When an N atom (in C2H8N, which has no bond to the surface; bonded to 2 H and 2 C; donating 2 H bonds to O) of reacted HNMe2 (turned into C2H8N (with H from the slab, with no bond to the surface)) on SiO2 (amorphous, 4.1 surface OH per nm²) (at a coverage of 0.69/nm²) is calculated with r²SCAN ΔSCF on r²SCAN+rVV10 geometries (remark: not checked against measurements; one small patch, and a learned potential made the glass; the surface is metastable, as it has a lower form; other products may be lower), the core-level N 1s binding-energy shift (relative to N bonded to H and 2 C in gaseous HNMe2) is 2.06 eV, the initial-state part of the N 1s shift (relative to N bonded to H and 2 C in gaseous HNMe2) is 2.97 eV and the final-state (screening) part of the N 1s shift (relative to N bonded to H and 2 C in gaseous HNMe2) is -0.91 eV.